Computed values

According to PBEsol on r²SCAN+rVV10 geometries, Mg in place of Ti paired with a vacancy of O at the head-to-tail 90° domain wall on (101) in tetragonal PbTiO3 (charge 0, defect at (0.5, 0.5, 0.5) and (0.5, 0.5, 0) of the non-polar parent's cell, one defect per 89 Å² of wall) (remark: not checked against measurements) has a binding energy between defect and domain wall, E$_b$ > 0 for attraction of 0.302 eV and an abs(ΔE) between the two domains of 0.113 eV.
At the r²SCAN with semicore states level, a Zn atom (bonded to 4 O at 1.91 to 2.11 Å) in a-Ga-Zn-O (cation ratio Ga:Zn = 2:1) (pristine, quenched model 2) (remark: such values missed their lab check; a learned potential made the glass) shows a ⁶⁷Zn quadrupole coupling C_Q (eQV_zz/h) of 21.0 MHz.
According to binary-encounter-Bethe (BEB) theory on Hartree-Fock orbitals with an ωB97M-V threshold, gaseous InMe(hfac) (name: (hexafluoroacetylacetonato)(methyl)indium) (remark: not checked against measurements) has a k$_{ion}$ (Maxwellian electrons, k$_{BT}$ = 2 eV) of 4.3e-16 m³/s, a k$_{ion}$ (Maxwellian electrons, k$_{BT}$ = 3 eV) of 2.9e-15 m³/s, a k$_{ion}$ (Maxwellian electrons, k$_{BT}$ = 5 eV) of 1.8e-14 m³/s and a k$_{ion}$ (Maxwellian electrons, k$_{BT}$ = 10 eV) of 1.1e-13 m³/s.
At the transition-state theory on r²SCAN+rVV10 level, the reaction [C4H9S]* + Hf(NMe2)4 → NMe2* + [C4H9S]Hf(NMe2)3 (Hf(NMe2)4 = tetrakis(dimethylamido)hafnium) at a full inhibitor layer of butanethiol (bound by BuSH + OH* → C4H9S* + H2O; 3.3 per nm²), less one molecule per cell, on amorphous HfO2 with 6.7 OH per nm² (1.19 nm² cell, gas at 10 Pa) (remark: not checked against measurements; from a constrained structure, not a true saddle; in the adsorbed product the ligand only bridges to the surface; one patch of a glass that a learned potential made; other bonds change too; the products lie above the transition state; the top may be a constrained point on the way into the layer; with estimated vibrations) shows a log10 of the site-normalised net rate (s⁻¹) at 150 °C, parallel reactions not considered of -1.4, a log10 of the site-normalised net rate (s⁻¹) at 250 °C, parallel reactions not considered of -1.0 and a log10 of the site-normalised net rate (s⁻¹) at 350 °C, parallel reactions not considered of -1.2.
At the HSE06 hybrid DFT level, substitutional aluminum on the silicon site neighboring a hydrogen interstitial in 4H-SiC (space group P6$_3$mc) (4H polytype, charge -1, spin 1/2, on the quasi-cubic site of Si, about Cs symmetry, nucleus: Si with 4 C at 1.85 to 1.90 Å, 3.89 Å from the atom with the most spin, mean of 2 alike) (remark: this charge is never the stable one; the isotropic part lacks core polarization) shows an eigenvalue of A(²⁹Si) closest to zero of -36.1 MHz, an intermediate-magnitude principal value of the ²⁹Si hyperfine tensor of -36.3 MHz and a ²⁹Si principal hyperfine coupling constant of largest magnitude of -49.6 MHz.
At the RPBE//rev-vdW-DF2 level, SiI3N(CH3)2 adsorbed on Si-terminated tetragonal WSi2(112) (remark: the same calculation in rev-vdW-DF2 missed its lab check) shows an energy of adsorption (negative = exothermic) of 0.44 eV and a formation energy against CH$_4$(g), NH$_3$(g), SiH$_4$(g), HI(g) and H$_2$(g) of 0.66 eV.
According to r²SCAN+rVV10, the reaction Al* + F* + Zn(C2H5)2(g) → Al(C2H5)* + ZnF(C2H5)(g) at a top Al atom (originally bonded to 5 F) on non-crystalline AlF$_3$ (1.39 nm² surface cell) (remark: not checked against measurements; one site of one small amorphous model) has a reaction energy of the ligand's uptake of 0.69 eV.
At the scalar-relativistic MP2 level, an isolated pair of neutral Ca and Bi atoms (lowest electronic state found, relative to the separate atoms) (remark: not checked against measurements) shows an interatomic potential at 0.9 Å of 306.1 eV and an interatomic potential at 1 Å of 204.1 eV.
According to r²SCAN+rVV10//rev-vdW-DF2, an adlayer of atomic F on Ni(111) (0.85 nm² cell) (remark: not checked against measurements; its magnetic state may differ from rev-vdW-DF2's) has an E$_f$ per adsorbate at 18.9 nm⁻² (average, referenced to F$_2$(g)) of -3.00 eV.
At the optB88-vdW//rev-vdW-DF2 level, (CH$_3$)$_3$CNH$_2$* → CH$_3$C(CH$_2$)(CH$_3$)NH$_2$* + H* on Rh(111) (remark: not checked against measurements) shows a reaction energy at infinite separation of the adsorbed species of 0.07 eV.
According to rev-vdW-DF2, the reaction HCOOH* → HCO* + OH* on Ru(0001) precovered with 9.8 CO per nm² (1.02 nm² cell) (remark: this method missed its lab check on clean surfaces' barriers; the barrier may be too high, as the path starts above the reactants' lowest state) has an energy barrier for the surface reaction from the adsorbed initial state of 1.08 eV, a transition-state energy relative to the separately adsorbed products of 1.08 eV and a change in apparent activation energy relative to the clean surface, both measured from the gas phase of 0.46 eV.
According to r²SCAN-D4//ωB97X-D3(BJ), the gas-phase dissociative electron attachment e⁻ + Rh(acac)(CO) → Rh(acac)⁻ + CO (acac: acetylacetonato) (remark: not checked against measurements; a ground state's spin is unsure) has a thermodynamic energy threshold E$_{thr}$ at 0 K of 1.95 eV.
According to r²SCAN+rVV10, a (100) slab in vacuum with 2 cation layers cleaved from bulk θ-Al$_2$O$_3$ (space group C2/m) (Miller indices referred to a 11.8 × 2.9 × 5.6 Å cell, clean surface) (remark: not checked against measurements) has a surface energy γ (mean of both faces) of 0.94 J m-2, an energy relative to the bulk α (corundum, R-3c) phase of 552.0 meV per cation, an energy of the crystal that it was cut from relative to the bulk α (corundum, R-3c) phase of 76.9 meV per cation and a magnitude of the vacuum-level step across the film of 0.01 eV.
At the r²SCAN+rVV10 level, bis(ethylcyclopentadienyl)ruthenium adsorbed on a full inhibitor layer of acetylacetone (enol) (bound by Hacac + OH* → C5H7O2* + H2O; 3.1 per nm²), less one molecule per cell, on amorphous Ta$_2$O$_5$ film surface with an areal OH density of 4.7/nm² (1.27 nm² supercell) (remark: not checked against measurements; one patch of a glass that a learned potential made; the slab has a lower form) shows an adsorption energy for molecular (undissociated) adsorption, negative if favorable of -1.12 eV.
At the r²SCAN+rVV10 level, a C atom (bonded to O, and to 3 Mo of the surface) of intact adsorbed CO on uncovered (110) face of molybdenum (at a coverage of 0.89/nm²) shows a bond length d(C-O) of 1.27 angstrom, a closest C–Mo contact distance to the surface of 1.96 angstrom, a longest C–Mo(surf) bond length of 2.32 angstrom and a vertical distance above the highest heavy atom of the adsorbate-free surface of 1.4 angstrom.
At the r²SCAN+rVV10 level, Cl-adsorbed W(110) (θ = 14.2 Cl/nm², initially adsorbate-free surface) (0.85 nm² surface cell) (remark: a rebuilt layer, which a real surface needn't reach; from a provisional projection) shows an ICOHP_avg,before of retained W–W back bonds for surface W that ends up bonded to 1 added Cl of -2.60 eV and an average back-bond ICOHP to W after surface modification (unbroken bonds, surface W with 1 added Cl) of -2.55 eV.